Y3Cu4Ge4 (114) in #71 | DFT-r2SCAN | E_surf: 1.38 J/m²
LaNiGeH in P4/nmm, (103) surface, no spin | DFT-r2SCAN | E_surf: 1.13 J/m²
Cu3SiO4 in Cccm, (112) surface | r²SCAN+U+rVV10 | E_surf: 1.03 J/m²
NiAs-type titanium monoarsenide (10-12) | DFT-r2SCAN | E_surf: 1.43 J/m²
AgIn2I3 in Pnma, (201) surface | r²SCAN+rVV10 | E_surf: 0.24 J/m²
ZrNi3Si2 (201) in #12, no spin | DFT-r2SCAN | E_surf: 2.24 J/m²
C40 chromium disilicide (11-21) in #180, no spin | DFT-r2SCAN | E_surf: 2.16 J/m²
Pt9Ag17Sb (11-20) in #160 | DFT-r2SCAN | E_surf: 1.23 J/m²